{"compound": "GaN (gallium nitride)", "system": "gallium-site iridium, net spin 1 μB at charge +1 and 2 μB at charge 0", "method": "HSE06 + one-dimensional multiphonon theory", "remark": "from an extrapolated curve; other routes probably dominate; such values missed their lab check badly, and real capture can be far faster", "σ_p(T = 150 K) for direct multiphonon capture of a hole at a defect of charge 0 [cm²]": 1.1e-21, "σ_p(T = 450 K) for direct multiphonon capture of a hole at a defect of charge 0 [cm²]": 3.3e-20, "hole trapping coefficient at 300 K via direct multiphonon emission, trap charge state 0 prior to capture [cm³/s]": 5.1e-14, "activation energy of the hole capture cross section near 300 K for charge state 0 [eV]": 0.10}
{"compound": "isolated neutral Al–Ca atom pair", "system": "lowest electronic state found, spin-unrestricted", "method": "scalar-relativistic r²SCAN", "twice the total spin projection (2S_z) at 1 Å": 3, "twice the total spin projection (2S_z) at 1.1 Å": 3, "twice the total spin projection (2S_z) at 1.2 Å": 1, "twice the total spin projection (2S_z) at 1.3 Å": 1, "twice the total spin projection (2S_z) at 1.4 Å": 1, "twice the total spin projection (2S_z) at 1.5 Å": 1}
{"compound": "gas-phase dissociative ionization e⁻ + V(NMe2)3 → V(NMe2)2⁺ + NMe2 + 2 e⁻", "method": "B2GP-PLYP-D3(BJ)//ωB97X-D3(BJ)", "remark": "not checked against measurements; spin-contaminated", "thermodynamic threshold energy at 0 K [eV]": 9.07}
{"compound": "β-Si3N4(0001) with 6.0 NH2 and 6.0 NH per nm²", "system": "band of the antisymmetric N-H stretch of hydrogen-bonded NH2 bonded to two Si (one mode per cell) at the reacting site after the step N-MoF5* + NH3 → N-MoF4(NH2)* + HF (earlier: MoF6 binds at N-H and loses F as HF; one surface proton had also moved), 1.5 nm² cell", "method": "rev-vdW-DF2", "remark": "the product may have lower forms", "avg. bond length (stretching bonds) [angstrom]": 1.052}
{"compound": "perovskite SrHfO3 supercell of 8 formula units with 1 Hf replaced by Y and another 1 by Ta", "system": "lowest arrangement found, stress-free, space group P-1, pseudocubic axes a ≤ b ≤ c", "method": "r²SCAN+rVV10", "remark": "not checked against measurements", "unit-cell dimension a [angstrom]": 4.081, "lattice constant b [angstrom]": 4.086, "lattice parameter c [angstrom]": 4.093, "volume per f.u. [Å^3]": 68.26, "mean interoctahedral B–X–B bond angle [deg]": 156.6, "maximum deviation from 90° of the angles between lattice vectors [deg]": 0.3}
{"compound": "gas-phase ion-pair formation e⁻ + Hf(OMe) → Hf⁺ + OCH3⁻ + e⁻", "method": "CCSD(T)//ωB97X-D3(BJ)", "remark": "not checked against measurements; an atom's spin-orbit lowering may be too small", "thermodynamic threshold energy at 0 K [eV]": 10.22}
{"compound": "homogeneous gas reaction HfF4 + SiH2 → Hf(SiH2F)F3 (bond insertion)", "method": "ωB97X-D3(BJ)", "first reactant's reacting Hf–F bond length [angstrom]": 1.90, "Hf–F Mayer bond order in the first reactant (reacting bond)": 0.98, "q(Hf) (Hirshfeld, reactant 1) [e]": 1.07}
{"compound": "AlN (aluminum nitride)", "system": "argon interstitial", "method": "r²SCAN with HSE06 band edges", "remark": "the carriers may be the host's own; a lower state may be missing; not converged with the cell's size; the host's gap may be too narrow", "transition level ε(0/+) measured from the VBM [eV]": 1.86, "transition level ε(0/+) measured down from the CBM [eV]": 3.74}
{"compound": "the gas-phase dissociative ionization e⁻ + SeCl(NMe2) → Se(NMe2)⁺ + Cl + 2 e⁻", "method": "ωB97M-V//ωB97X-D3(BJ)", "remark": "not checked against measurements", "thermodynamic threshold energy at 0 K [eV]": 10.31}
{"compound": "HCHO adsorbed on the Ir(111) surface precovered with 13.6 × 10^14 F atoms/cm²", "system": "1.03 nm² cell", "method": "optB88-vdW//rev-vdW-DF2", "remark": "the same calculation in rev-vdW-DF2 missed its lab check on clean surfaces", "adsorption energy (negative values indicate binding) [eV]": -1.79}
{"compound": "gaseous GeH3(OH)", "system": "name: hydroxygermane", "method": "ωB97M-V//ωB97X-D3(BJ)", "O 2p AO contribution to the ionized MO (vertical ionization) [%]": 65, "H 1s AO contribution to the ionized MO (vertical ionization) [%]": 28, "Ge 4p AO contribution to the ionized MO (vertical ionization) [%]": 6, "√⟨r²⟩ of the orbital emptied upon vertical ionization [angstrom]": 1.6}
{"compound": "rutile TiO2 codoped with 2 Sc_Ti and 2 Cl_O per 8 f.u.", "system": "lowest arrangement found, stress-free, space group Imma, the ideal rutile cell's axes a ≤ b, single domain at 0 K and fixed strain", "method": "r²SCAN+rVV10 with PBEsol's Born charges and ε∞", "remark": "this method missed its lab check; functionals disagree over twofold along one direction; undoped rutile TiO2 comes out much too soft", "min. principal dielectric constant (static)": 47.4, "middle eigenvalue of the static dielectric tensor": 69.0, "highest principal value of the static permittivity tensor": 217}
{"compound": "SiClF3 adsorbed on Si-terminated MnP-type RhSi(011) (axes b < a < c)", "method": "RPBE//rev-vdW-DF2", "remark": "the same calculation in rev-vdW-DF2 missed its lab check", "adsorption energy (negative values indicate binding) [eV]": 0.16, "formation energy relative to HF(g), SiH4(g), HCl(g) and H2(g) [eV]": -4.00}
{"compound": "gas-phase OH elimination from AlCl2(OH)⁻ yielding AlCl2⁻", "method": "ωB97M-V//ωB97X-D3(BJ)", "remark": "not checked against measurements", "dissociation energy (T = 0 K) [eV]": 3.83}
{"compound": "a-InGaZnO4 (low density, 4.75 g/cc)", "system": "Ga atom (neighbours O at 1.82, 1.86, 1.87 and 1.87 Å; nearest metal Ga at 2.85 Å; 4.71 Å from the defect) at an O vacancy (charge +1; the missing O was bonded to 1 In, 1 Ga and 1 Zn; nearest metals Zn at 1.9 Å, In at 2.1 Å, Ga at 2.1 Å, Ga at 3.1 Å and Zn at 3.7 Å)", "method": "HSE06 on r²SCAN geometries", "remark": "a learned potential made the glass; this form is never the stable one in HSE06", "site-projected s spin magnetisation (PAW sphere) [electrons]": 0.002, "spin-up minus spin-down p occupancy of the atom's PAW sphere [electrons]": 0.003, "on-site d spin population (PAW sphere) [electrons]": 0.001}
{"compound": "*BH2N(C(CH3)(NCH(CH3)2))(CH(CH3)2) → *BHN(C(CH3)(NCH(CH3)2))(CH(CH3)2) + *H step on copper (111)", "method": "RPBE//rev-vdW-DF2", "remark": "not checked against measurements", "Δ_rE for separately adsorbed species [eV]": 0.17}
{"compound": "monoclinic HfO2, space group P21/c, with Y on 12.5% and Nb on 12.5% of cation sites", "system": "stress-free, one quasi-random Hf24Y4Nb4O64 cell", "method": "r²SCAN+rVV10", "remark": "not checked against measurements", "shortest pseudocubic lattice parameter [angstrom]": 5.107, "intermediate pseudocubic lattice parameter [angstrom]": 5.211, "longest pseudocubic lattice constant [angstrom]": 5.267}
{"compound": "Rh-Al compound RhAl", "space_group": "Pm-3m, no. 221", "system": "Mg on Rh's site at the antiphase boundary on (110), with a shift of 1/2[1-11], after sliding sideways from the ideal structure", "method": "r2SCAN meta-GGA", "Bader charge of Mg at the site nearest the fault plane [e]": 1.58, "d_NN(Mg), site closest to fault plane [angstrom]": 2.662, "Q_Bader(Mg), far from the fault [e]": 1.58, "d_NN(Mg) far from the fault [angstrom]": 2.656, "relaxation volume far from the fault [Å^3]": 5.6}
{"compound": "clean Co(0001)", "system": "Cl atom (bonded to 3 Co of the surface; one of 2 alike) of reacted AlCl3 (split into AlCl (on Co) and 2 × Cl (on Co)), coverage 1.19 per nm²", "method": "PBEsol ΔSCF on r²SCAN+rVV10 geometries", "remark": "not checked against measurements; other products may be lower", "Cl 2p3/2 core-electron binding energy shift (ΔCEBE) relative to Cl bound to Al in an isolated AlCl3 molecule once the adsorbate-free substrate's work function is added [eV]": -2.64}
{"compound": "gas-phase reaction TaCl4(iPr-amd) → TaCl4 + iPr-amd", "system": "iPr-amd: N,N'-diisopropylacetamidinato", "method": "PBE0-D3(BJ)", "remark": "not checked against measurements", "bond dissociation enthalpy (BDE) at 298 K [kJ/mol]": 381.9, "reaction entropy at a temperature of 298 K and a pressure of 1 bar [J/(mol K)]": 224}
{"compound": "cleavage of the Si-N bond in Si(OH)3-NH2 (a Si3N4 model cluster) by aqueous F⁻", "system": "1 further explicit water, etchant at 1 mol/L, associative path", "method": "ωB97M-V/SMD//B3LYP-D4", "remark": "this method missed its lab check; the change with temperature is unreliable; with so few waters the separated reactants lie too high, so the etchant seems too reactive; ωB97M-V's Si-N barriers are far below those from measured etch rates", "effective activation Gibbs energy at 80 °C (maximum rise above the lowest preceding minimum, reactants included) [kJ/mol]": 25.8, "log10(k_Eyring/s⁻¹) per bond at 80 °C with 1 mol/L etchant": 9.1}
{"compound": "reaction Al(CH3CH(CH2)CH3)2* + Ti(N(CH3)2)2Cl2* → Al(CH3CH(CH2)CH3)2Cl* + Ti(N(CH3)2)2Cl* on Al-terminated γ-TiAl(110)", "method": "harmonic transition-state theory on RPBE//rev-vdW-DF2", "log10 of the site-normalized forward rate constant in s⁻¹ at unit coverages, 200 °C": 6.4, "log10 of the site-normalized forward rate constant in s⁻¹ at unit coverages, 300 °C": 7.6, "log10 of the site-normalized forward rate constant in s⁻¹ at unit coverages, 400 °C": 8.5, "log10 k_b (s⁻¹ per site, unit coverages) at 300 °C": 5.5}
{"compound": "reaction 2 AlH3(N(CH3)3)(g) + MoO2F2(g) → Mo(s) + 2 AlF(g) + 4/3 N(CH3)3(g) + 2 CO(g) + 6 H2(g) + 1/3 N2(g)", "method": "r²SCAN+rVV10//rev-vdW-DF2", "remark": "this method missed its lab check, putting depositions too far uphill", "ZPE-uncorrected reaction energy (electronic energies only) [eV]": 6.04, "reaction Gibbs energy at 200 °C with all gaseous species at partial pressures of 1 bar [eV]": -0.36, "reaction Gibbs energy at 300 °C with all gaseous species at partial pressures of 1 bar [eV]": -1.50, "reaction Gibbs energy at 400 °C with all gaseous species at partial pressures of 1 bar [eV]": -2.65}
{"compound": "H-covered Si(001)-2×1 with rebonded SB steps", "system": "reaction H* + H* → H2(g) (recombinative desorption) at the two atoms of the upper terrace's last dimer (Si-H and Si-H), 4.73 nm² cell", "method": "RPBE//r²SCAN+rVV10", "remark": "r2SCAN+rVV10 missed its lab check on barriers; a bare dimer is flat rather than buckled in some state", "energy barrier [eV]": 2.44, "reverse barrier from the adsorbed products [eV]": 0.64}
{"compound": "La3Nb2N6", "space_group": "I4/mmm", "system": "r2SCAN structure", "method": "PBEsol + Boltzmann transport with a constant relaxation time", "remark": "the same calculation in r2SCAN missed its lab check on Hall coefficients for a constant mean free path; so anisotropic that a polycrystal's value can lie far from the mean", "ordinary Hall coefficient for B ∥ a and ω_cτ ≪ 1 at 295 K (R_H < 0 for electrons) [×10⁻¹⁰ m³/C]": -5.53, "low-field ordinary Hall coefficient R_H at 295 K for B ∥ c [×10⁻¹⁰ m³/C]": -11.6, "directionally averaged low-field Hall coefficient R_0 at T = 295 K [×10⁻¹⁰ m³/C]": -7.56}
{"compound": "gaseous tris(dimethylamido)(methyl)tin (SnMe(NMe2)3)", "system": "C atom (bonded to 3 H and N; one of 6 alike), isolated molecule", "method": "r²SCAN on r²SCAN+rVV10 geometries", "ground-state Bader charge of C [e]": 0.35, "Bader charge on C in the core-hole state, including the charge of the hole [e]": -0.74, "max–min spread in initial-state C 1s chemical shifts among like atoms [eV]": 0.17}
{"compound": "[Ru(H2P2O7)(H2O)5]⁺(aq)", "system": "octahedral, doublet, ligand bound by 1 phosphoryl O, protonated at phosphoryl O ×2; ligand, in any protonation state: pyrophosphate", "method": "B3LYP-D4/C-PCM with no outer waters", "length of the O–H bond to the most positive H atom [angstrom]": 0.974, "zero-point energy correction [kJ/mol]": 478.9, "ligancy of Ru": 6}
{"compound": "beta-Ga2O3", "space_group": "C2/m", "system": "Mn on Ga's site, on the Ga site with 6 O neighbours at a mean 2.00 Å, net spin 3 μB at charge +1 and 4 μB at charge 0", "method": "HISS", "remark": "such values missed their lab check", "Franck–Condon shift d_FC in charge state +1, from the geometry of charge state 0 [eV]": 1.35, "Huang-Rhys parameter for charge state +1, from the relaxed geometry of charge state 0": 25, "effective mode energy in charge state +1, one-dimensional +1/0 configuration coordinate [meV]": 49, "Franck–Condon shift d_FC in charge state 0, from the geometry of charge state +1 [eV]": 1.47, "Huang-Rhys parameter for charge state 0, from the relaxed geometry of charge state +1": 31, "effective mode energy in charge state 0, one-dimensional +1/0 configuration coordinate [meV]": 43}
{"compound": "pristine TiN (100) facet", "system": "Si atom (in H9NSi3; bonded to 3 H and N) of reacted trisilylamine (rearranged), coverage 0.86 per nm²", "method": "PBEsol ΔSCF on r²SCAN+rVV10 geometries", "remark": "not checked against measurements; other products may be lower", "Si 2p3/2 binding energy plus the adsorbate-free surface's work function, minus the 2p3/2 binding energy of Si bonded to 3 H and N in gaseous SiH3(NSi2H6) [eV]": -2.51}
{"compound": "single Sb atom on freestanding pristine monolayer 1T-PtSe2", "method": "rev-vdW-DF2 on r²SCAN+rVV10 geometries", "remark": "not checked against measurements; a trap on the path costs more to leave", "ΔE‡ for passage through the sheet, relative to the landing site [eV]": 1.91}
{"compound": "Hf(CH3)2Cp2 adsorbed on Hf/N-terminated HfN(100)", "method": "detailed balance with unit sticking on r²SCAN+rVV10//rev-vdW-DF2", "remark": "the same calculation in rev-vdW-DF2 missed its lab check on binding energies; the program warned about an electronic state", "log10 k_des (s⁻¹) at 200 °C": 3.9, "log10 k_des (s⁻¹) at 300 °C": 6.2, "log10 k_des (s⁻¹) at 400 °C": 7.8}
{"compound": "B in place of one Si atom 0.4 Å below the Si-terminated NbSi2(10-12) surface", "system": "B relaxes off the site", "method": "rev-vdW-DF2", "z(B) − z(top atoms of clean surface) [angstrom]": -1.65, "deviation of the boron atom from the regular lattice position [angstrom]": 1.29, "nearest B–Si separation [angstrom]": 2.00, "nearest B–Nb separation [angstrom]": 2.42, "Bader charge on B [e]": -1.55, "maximum host-atom displacement [angstrom]": 0.21}